Computed values

Task: estimate the r2SCAN+rVV10 result for ScAl4Bi4 [P4/mmm] (remark: the magnetic order is undecided).
Answer: largest local moment 0.40 μB, magnetic polarization J 0.03 T, absolute value of the spin polarization at EF 19 % and E(lowest non-FM order) − E(FM) 0.0 meV per magnetic atom

Task: estimate the DFT-HSE06 result for Al2ZrO5 [P-1, no. 2].
Answer: calculated energy band gap 5.7 eV